Calculated properties

α-gallium(III) nitride, Ga-site Ag by r²SCAN with HSE06 band edges + a polaron self-interaction correction (remark: less sure for a partly filled d or f shell; may be too deep; the host's gap may be too narrow) -> (-2/-1) double acceptor level above the valence band 2.16 eV, (-2/-1) double acceptor level below the conduction band 1.05 eV
HfO2 (Pca21), Ru on Hf's site by G₀W₀@r²SCAN + r²SCAN relaxation energies (remark: less sure for a partly filled d or f shell; the host's gap may be too narrow; not converged with the cell's size; not checked against measurements) -> (-2/-1) double acceptor level above the valence band 4.08 eV, (-4/-2) transition level above the valence band 4.98 eV